Computed values

HSE gives an O vacancy near the interface of SiO2 on relaxed Si0.25Ge0.75(001) (3.1 Å into the amorphous SiO2 from interface 1, at a site bonded to 2 Si) (remark: one site in one model; one charge is only metastable; not converged with the cell's size; this method missed its lab check) a transition level above valence band of Si0.25Ge0.75 (+2/+1) of -0.70 eV, a transition level below conduction band of Si0.25Ge0.75 (+2/+1) of 1.53 eV, a transition level above valence band of amorphous SiO2 (+2/+1) of 3.65 eV, a transition level below conduction band of amorphous SiO2 (+2/+1) of 3.82 eV, a transition level above valence band of Si0.25Ge0.75 (+2/0) of -1.67 eV and a transition level below conduction band of Si0.25Ge0.75 (+2/0) of 2.50 eV.